Computed values

## Nb2Ti3V4 [P-3m1, No. 164], -1% biaxial strain in the (0001) plane
PET-OMat-S (machine-learned potential) results
average volume per atom: 15.7 A^3/atom

## NbCrN [P4/nmm]
HSE06 results
B_0: 318 GPa